CsMg4SbBi2 (P4/mmm, No. 123) by MACE-MPA-0+D3(BJ) (machine-learned potential) → lowest zone-center optical phonon frequency (negative if imaginary) 42.36 1/cm
SrSnS2 (R-3m) by r²SCAN → lowest zone-center optical phonon frequency (negative if imaginary) 28.84 1/cm
VNb3Se8 (P-6m2, No. 187) by rVV10 → lowest zone-center optical phonon frequency (negative if imaginary) 16.76 1/cm
Ti4Zr2NbScAs4 (Amm2, No. 38) by MACE-MPA-0 (machine-learned potential) → lowest zone-center optical phonon frequency (negative if imaginary) 73.80 1/cm
SnMg3SrN4 (Cm, No. 8) by PBEsol → lowest zone-center optical phonon frequency (negative if imaginary) 59.30 1/cm
Zn2Sn2P3Sb (C2) by MACE-MPA-0 (machine-learned potential) → lowest zone-center optical phonon frequency (negative if imaginary) 67.91 1/cm
Rb4WO5 (I4) by SevenNet-l3i5 (machine-learned potential) → lowest zone-center optical phonon frequency (negative if imaginary) -55.04 1/cm
La2SiBr2 (P-3m1, No. 164) by r²SCAN+D3(BJ) → lowest zone-center optical phonon frequency (negative if imaginary) 66.19 1/cm
Co2Ag3Al2 (C2/m) by EAM (force field) (remark: doubtful: it relaxed to a cell whose proportions differ from the given one's by over 8%) → lowest zone-center optical phonon frequency (negative if imaginary) 84.72 1/cm
C14N2H6SeS (P1, No. 1), at 1.5 GPa by rVV10 → lowest zone-center optical phonon frequency (negative if imaginary) 55.81 1/cm
Mn2NbZr (P4/mmm, No. 123) by SevenNet-0 (machine-learned potential) → lowest zone-center optical phonon frequency (negative if imaginary) 90.09 1/cm
Ru5Mo2 (R-3m, No. 166) by PET-OMAD-S (machine-learned potential) → lowest zone-center optical phonon frequency (negative if imaginary) 52.92 1/cm
Co2PtAl3 (P3m1) by EAM (force field) (remark: doubtful: it relaxed to a cell whose proportions differ from the given one's by over 8%) → lowest zone-center optical phonon frequency (negative if imaginary) 56.00 1/cm
Rh7Cu5 (P3m1, No. 156) by PET-OMat-S (machine-learned potential) → lowest zone-center optical phonon frequency (negative if imaginary) 28.74 1/cm
C12H11Cl3CoN6 (P-1) by rVV10 → lowest zone-center optical phonon frequency (negative if imaginary) 17.50 1/cm
alpha-quartz silica (P3221, No. 154) by PBEsol → lowest zone-center optical phonon frequency (negative if imaginary) 119.4 1/cm, orientationally averaged electronic relative permittivity εr,∞ 2.496, orientationally averaged refractive index in the long-wavelength limit 1.580, Δn (ne − no) 0.010 [experiment: electronic permittivity = 2.4 (α-quartz), refractive index = 1.544 (quartz, at 589 nm, birefringent), size of the birefringence = 0.009 (quartz, amethyst quartz)]
NaGaO2 (P63/mmc) by MACE-MPA-0 (machine-learned potential) → lowest zone-center optical phonon frequency (negative if imaginary) -128.3 1/cm
ZrCaSeO6 (P312, No. 149) by PET-OMat-S (machine-learned potential) → lowest zone-center optical phonon frequency (negative if imaginary) 76.21 1/cm
GaZn2Au (P4/mmm, No. 123) by PET-OMAD-S (machine-learned potential) → lowest zone-center optical phonon frequency (negative if imaginary) 66.70 1/cm
CuRh2Ti3 (P-3m1, No. 164) by MACE-MPA-0 (machine-learned potential) → lowest zone-center optical phonon frequency (negative if imaginary) -57.34 1/cm
AlW5Ta6 (Immm, No. 71) by PBEsol → lowest zone-center optical phonon frequency (negative if imaginary) 104.3 1/cm
Mn3Ga (Pmm2) by MACE-MPA-0 (machine-learned potential) → lowest zone-center optical phonon frequency (negative if imaginary) 100.7 1/cm
Ba6AlBiSb (P-6) by SevenNet-0 (machine-learned potential) (remark: doubtful: it relaxed to a cell whose proportions differ from the given one's by over 8%) → lowest zone-center optical phonon frequency (negative if imaginary) 33.93 1/cm
ordered In0.8Ga0.2P0.8As0.2 (I-4m2, No. 119) by GFN1-xTB (tight binding) → lowest zone-center optical phonon frequency (negative if imaginary) 30.36 1/cm
In2B3P4Sb (Cm) by PET-MAD-S 1.6 (machine-learned potential) → lowest zone-center optical phonon frequency (negative if imaginary) 60.35 1/cm
AlCuTi4 (P4/mmm, No. 123) by EAM (force field) → lowest zone-center optical phonon frequency (negative if imaginary) 98.36 1/cm
Ga5CoU (P4/mmm, No. 123) by r²SCAN → lowest zone-center optical phonon frequency (negative if imaginary) 103.9 1/cm
Cu3BaO4 (Pm-3n, No. 223) by SevenNet-l3i5 (machine-learned potential) → lowest zone-center optical phonon frequency (negative if imaginary) 80.76 1/cm
CdPb2S3 (Amm2, No. 38) by SevenNet-0 (machine-learned potential) → lowest zone-center optical phonon frequency (negative if imaginary) -32.70 1/cm
Al5Cu2NiIr2 (Cm, No. 8) by MACE-MPA-0 (machine-learned potential) → lowest zone-center optical phonon frequency (negative if imaginary) 84.42 1/cm
In2Al3NSb4 (R3m) by MACE-MPA-0 (machine-learned potential) → lowest zone-center optical phonon frequency (negative if imaginary) -157.1 1/cm
TlAgSr2 (P21/m, No. 11) by PBEsol → lowest zone-center optical phonon frequency (negative if imaginary) 42.25 1/cm